AuAlS2 in R-3m
functional: HSE06
calculated Eg^dir: 3.05 eV

Cu3FeS4 in I-42m
functional: r2SCAN
net magnetization: 0.4 μB per atom

tetragonal CaZn₂Sn₂ in I4/mmm
functional: r2SCAN
net magnetization: 0.0 μB per atom

orthorhombic CaAgP in Pnma
functional: r2SCAN
net magnetization: 0.0 μB per atom

trigonal Nb₂N in P3̄m1
functional: r²SCAN+rVV10
density: 8.13 g/cm³
cohesive energy: 7.08 eV atom⁻¹
DOS at EF: 0.399 per eV per atom
observed: Nb2N (phase not stated): density 8.31 g/cm³ (X-ray)

tetragonal NaBeAs in P4/nmm
functional: DD-r²SCANH with spin-orbit coupling
DD-r2SCANH minimum direct gap minus fundamental gap: 0.05 eV

monoclinic IrTeBr in P2₁/m
functional: r²SCAN+D4
net magnetization: 0.0 μB per atom

orthorhombic ThFeNi₂Pt₂ in Cmmm
functional: PBE
density: 13.59 g/cm³
energy above the convex hull of competing phases: 20 meV/atom
cohesive energy: 5.93 eV atom⁻¹
DOS at EF: 0.56 per eV per atom